{"compound": "Sc₂PTe₂", "system": "tellurium-site chlorine in a sheet, 7.14% Cl", "method": "hybrid DFT (HSE06)", "work function φ [eV]": 5.7}
{"compound": "Ti₅VN₃", "space_group": "Cmmm, No. 65", "method": "r2SCAN+D3(BJ)", "D(E) averaged from about 0.4 eV below to about 0.4 eV above EF [states/eV per atom]": 0.503}
{"compound": "Sc8C5", "space_group": "C2/m", "system": "Zr substituting for Sc (site 2 of 3), 1 in 16", "method": "hybrid DFT (HSE06)", "D(E) averaged from about 0.4 eV below to about 0.4 eV above EF [states/eV per atom]": 0.402}
{"compound": "CaCuO2", "space_group": "P4/mmm", "system": "Ta substituting for Ca, 1 in 8", "method": "DFT (r2SCAN)", "substitution energy [eV]": 0.0}
{"compound": "γ-tungsten trioxide", "system": "tungsten-site sodium (site 2 of 2), 1 in 8", "method": "DFT (r2SCAN)", "remark": "doubtful", "net magnetic moment of the simulation cell (spin only) [μB]": 5}
{"compound": "Mg₅Rh₆Bi", "system": "slab cut parallel to the (010) plane, about 13 Å thick ({110} on the underlying cubic axes), with Cd for the outermost Mg", "method": "MGGAC", "remark": "doubtful", "D(E) averaged from about 0.2 eV below to about 0.2 eV above EF [states/eV per atom]": 0.426}
{"compound": "(110) LaCu₂SnSb surface", "space_group": "P4/nmm, No. 129", "system": "4.4 Å film", "method": "DFT (r2SCAN)", "mean nearest-neighbour (NN) spacing [angstrom]": 2.669, "slab thickness d between the centres of the outermost atoms [angstrom]": 2.994, "smallest interatomic separation [angstrom]": 2.551}
{"compound": "RuI3", "space_group": "P63/mcm", "system": "neutral I interstitial, 24-atom cell", "method": "vdW-DF-cx", "remark": "doubtful: the cells may differ in a second way, such as a distortion that only some of them made, so their differences needn't come from the stated change", "D(E) averaged from about 0.4 eV below to about 0.4 eV above EF [states/eV per atom]": 0.610}
{"compound": "(010) InBiS₂ surface", "space_group": "C2/m, No. 12", "system": "7.4 Å film", "method": "DFT (r2SCAN)", "γ_surf [J m-2]": 0.3}
{"compound": "marshite (copper(I) iodide)", "system": "(110) slab, 12.6 Å film", "method": "DFT (PBEsol)", "γ_surf [J m-2]": 0.2}
{"compound": "BaRuIrAs2", "space_group": "I-4m2", "system": "(100) surface, 8.2 Å film", "method": "r2SCAN+SOC", "work function φ [eV]": 3.9}
{"compound": "Y₆TaNbO₁₄", "space_group": "C2/m, No. 12", "system": "neutral niobium self-interstitial, 44-atom cell, from the pure elements", "method": "DFT (LDA)", "remark": "doubtful: it includes the strain energy of another functional's geometry", "energy of formation [eV]": 2.2}
{"compound": "kotulskite (PdTe)", "space_group": "P63/mmc", "system": "(11-20) surface, 10.4 Å film", "method": "vdW-DF3-opt1", "D(E) averaged from about 0.2 eV below to about 0.2 eV above EF [states/eV per atom]": 0.615}
{"compound": "Au₁₈Cu₁₇Ag", "space_group": "R3m, No. 160", "method": "r2SCAN+rVV10", "D(E) averaged from about 0.4 eV below to about 0.4 eV above EF [states/eV per atom]": 0.298}
{"compound": "Co₂₁B₆Sn₂", "space_group": "Fm3̄m, No. 225", "system": "cobalt-site platinum (12-fold site), 1 in 21", "method": "DFT (LDA)", "remark": "doubtful: it includes the strain energy of another functional's geometry", "substitution energy [eV]": 0.0}
{"compound": "(100) YMn₂Ge₂ surface", "space_group": "I4/mmm, No. 139", "system": "5.8 Å film", "method": "DFT (r2SCAN)", "remark": "doubtful", "γ_surf [J m-2]": 1.6}